Simulation summary

formula; space group; case; theory; remark; result
tetragonal Ni2ZnAl2; #127; neutral Ni antisite on the Zn site (Ni_Zn), 30-atom supercell, referenced to the pure elements; HSE06; doubtful: it includes the strain energy of another functional's geometry; energy of formation 0.02 eV
orthorhombic Ag3SbTe4; #31; Si at the Sb position (Si_Sb), 1 in every 4 substituted; HSE06; -; "calculated maximum bandgap in the neighbourhood of the Fermi energy 0.853 eV; calculated energy gap between occupied and unoccupied states 0.000 eV"
tetragonal Ta8Pd(100) slab; #139; thickness t = 9.6 Å; r2SCAN; -; electron work function 3.84 eV
tetragonal NbRu2Fe; #123; -; SevenNet-l3i5 (machine-learned potential); without LO-TO splitting; highest Γ-point phonon frequency 284 cm^-1